First-principles data

compound  space group  case  functional  remark  Fermi contact term of the ¹¹⁹Sn hyperfine interaction [MHz]  ¹¹⁹Sn dipolar hyperfine coupling T (A∥ = a_iso + 2T) [MHz]
rutile SnO2  P42/mnm  Hg on Sn's site, charge 0, spin 1, about D2h symmetry, nucleus: Sn with 6 O at 2.04 to 2.07 Å, 3.75 Å from the atom with the most spin, mean of 4 alike  r2SCAN on HSE06 geometries  the isotropic part lacks core polarization  27.7  -2.15